Computed values

Calculations on Hf₂Nb₃CN₄ in Immm with SevenNet-0 (machine-learned potential) yield a cell volume per atom of 11.5 Å^3/atom.
Calculations on HfTiGe₂Si₂ in F222 with r²SCAN yield an E_f of -0.42 eV atom⁻¹.
With PBEsol, we obtain for PbSiGe₂ in P3m1 a density of states N(E) averaged over approximately EF ± 0.2 eV of 0.144 states/eV per atom and an average Fermi velocity of 4.098 10⁵ m/s.
Calculations on VCoPd₃Ni₃ in P-4m2 with PBEsol yield a cell volume per atom of 12.4 Å^3/atom.
With PET-MAD-S 1.6 (machine-learned potential), we obtain for Rb₂CdICl₃ in Immm (remark: doubtful: the cell and its end members may not have kept one structure) a mixing energy relative to Rb₂CdCl₄ and Rb₂CdI₄ in the I4/mmm structure of 56.88 meV/atom.
Calculations on a slab model of the (111) surface of titanium(II) hydride (about 10 Å thick) with MS2 yield a vacuum work function of 3.99 eV.
With PBE, we obtain for a (010)-oriented Cd₃HgS₂Se₂ surface in Cm (10.8 Å film) a surface energy γ of 0.22 J/m2.
With HSE06@PBE, we obtain for a nanosheet of W₂MoS₃Se₃ in Cm (2 layers) (remark: doubtful) an electron affinity (EA) of 3.81 eV.
With PW91, we obtain for the (100) surface of Ga2NP in Pmn21 (5.2 Å film) an electron affinity (EA) of 4.05 eV.
Calculations on a (100)-oriented ordered W₀.₅Mo₀.₅N surface in Pnnm (4.9 Å film) with LDA yield a surface energy γ of 2.26 J/m2.
With PBEsol, we obtain for a P atom occupying a Si lattice site in FeSi-type ruthenium monosilicide (1 in 16) a substitutional energy of 0.51 eV.
With MS2, we obtain for SnHf2TiO8 in P3m1 a calculated band gap Eg of 4.10 eV.
With HSE06@PBE, we obtain for an As atom occupying a Se lattice site (site 1 of 2) in ordered GeS₀.₅Se₁.₅ in C2 (8.33% As) a calculated width of the largest electronic gap close to EF of 1.307 eV, a calculated energy gap between occupied and unoccupied states of 1.307 eV, a total spin magnetic moment of the cell of 1 μ_B and a maximum site-projected spin moment of 0.278 μ_B.
Calculations on stishovite (silicon(IV) oxide) with PBEsol yield an a-axis lattice constant of 4.194 angstrom and a length of lattice vector c of 2.683 angstrom. Measurements on SiO2 (P42/mnm) find a = 4.18, c = 2.65 Å (stishovite, 298 K).
With LDA, we obtain for a nanosheet of indium(II) telluride in P6₃/mmc (2 layers) an electron affinity (EA) of 4.06 eV.
With MACE-MPA-0 (machine-learned potential), we obtain for TiBiRu₂O₆ in R3 a bulk elastic modulus of 186 GPa.